Crystal	Symmetry	Method	Remark	Result
Au2 Mg1 Mn2 Sn1	Imm2, orthorhombic	SevenNet-0 (machine-learned potential)	not the ground state	Γ-point frequency of the computational cell's topmost phonon branch 266.9 cm-1
Ge2 Pt1 S4 Se2	Cm, monoclinic	rVV10	-	Γ-point frequency of the computational cell's topmost phonon branch 323.3 cm-1; alloy formation enthalpy from the C2/m parent compounds Ge2PtS6 and Ge2PtSe6 13.32 meV per atom; harmonic mean of the directional hole effective masses 0.565 mₑ
Cd2 Cu4 Ge1 S8 Si1	Pm, monoclinic	HSE06	-	Γ-point frequency of the computational cell's topmost phonon branch 517.3 cm-1; alloy formation enthalpy from the Pmn21 parent compounds Cu2CdSiS4 and Cu2CdGeS4 0.674 meV per atom
Cd1 F1 H1 O1	Pmn21, orthorhombic	r²SCAN+D3(BJ)	-	Γ-point frequency of the computational cell's topmost phonon branch 3541 cm-1
Ac1 La1 S4 Tl2	P2/m, monoclinic	SG4	-	Γ-point frequency of the computational cell's topmost phonon branch 245.6 cm-1
Bi1 P2 S2 Sb1	P1, triclinic	r²SCAN+D3(BJ)	-	Γ-point frequency of the computational cell's topmost phonon branch 466.4 cm-1
Ag4 Au4 S1 Se3	Cm, monoclinic	PBEsol	-	Γ-point frequency of the computational cell's topmost phonon branch 306.7 cm-1
As2 Li3 Lu1	C2/m, monoclinic	Hartree-Fock	-	Γ-point frequency of the computational cell's topmost phonon branch 452.7 cm-1
Ge4 Hf1 Lu1	Pm, monoclinic	SevenNet-0 (machine-learned potential)	-	Γ-point frequency of the computational cell's topmost phonon branch 207.0 cm-1
In2AlN3	Pm	SevenNet-0 (machine-learned potential)	-	Γ-point frequency of the computational cell's topmost phonon branch 643.2 cm-1
L12 Pd3Sn	-	r2SCAN	-	Γ-point frequency of the computational cell's topmost phonon branch 208.8 cm-1
K1 Na1 O6 Zr2	Cm, monoclinic	HSE06	-	Γ-point frequency of the computational cell's topmost phonon branch 1008 cm-1
Bi4 Cd1 Hg1 Si1 Sn1	I-4, tetragonal	MACE-MPA-0 (machine-learned potential)	-	Γ-point frequency of the computational cell's topmost phonon branch 254.0 cm-1; alloy formation enthalpy from the I-4 parent compounds Hg2SnSiBi4 and Cd2SnSiBi4 0.511 meV per atom
CaAl2Ga2O7	P-1	PBEsol	-	Γ-point frequency of the computational cell's topmost phonon branch 861.5 cm-1; alloy formation enthalpy from the C2/c parent compounds CaGa4O7 and CaAl4O7 3.450 meV per atom
half-Heusler CuMgSb	-	MACE-MPA-0 (machine-learned potential)	-	Γ-point frequency of the computational cell's topmost phonon branch 193.2 cm-1
SrPdH4	Immm	r²SCAN+D3(BJ)	-	Γ-point frequency of the computational cell's topmost phonon branch 1971 cm-1